First-principles data

TiAg<sub>2</sub>F<sub>8</sub> (P-3m1) was studied in LDA, where its computed VBM–CBM gap equals 0.00 eV.
A (010)-oriented surface of sanguite (potassium copper trichloride) (13.7 Å thick film) was studied in PBEsol (remark: not the ground state), where its avg. NN distance r<sub>NN</sub> equals 2.411 Å, its height difference between the highest and lowest nuclei in the film equals 12.20 Å and its closest atom–atom distance equals 2.230 Å.
Within HISS, a (100)-oriented surface of SrMgIn<sub>3</sub> (I-4m2) (4.7 Å thick film) (remark: doubtful) is found to have a D(E) averaged from about 0.2 eV below to about 0.2 eV above E<sub>F</sub> of 0.289 states/eV per atom.
Within TASK, KRbSn2SO2 (C2/m) is found to have an effective mass of electrons of 0.22 mₑ.
Gallium substituting for zinc (next to 6 Pd and 8 Zn) in Pd<sub>2</sub>Zn<sub>3</sub> (R-3m) (1/21 substitution) was studied in MS1, where its D(E) averaged from about 0.4 eV below to about 0.4 eV above E<sub>F</sub> equals 0.213 states/eV per atom.
Within vdW-DF-C09, V<sub>4</sub>Se<sub>3</sub>S (Pm) (remark: doubtful: it includes the strain energy of another functional's geometry) is found to have an E<sub>form</sub> of -0.76 eV atom⁻¹.
Within r2SCAN+SOC, a neutral vacant palladium site (site 3 of 5) in La<sub>3</sub>ScPd<sub>12</sub> (P4/mmm) (supercell of 32 atoms) is found to have a D(E) averaged from about 0.4 eV below to about 0.4 eV above E<sub>F</sub> of 0.324 states/eV per atom.
Within WC, a (11-20)-oriented surface of KSrSb (P6<sub>3</sub>/mmc) (11.5 Å thick film) is found to have an ionisation energy of 2.77 eV.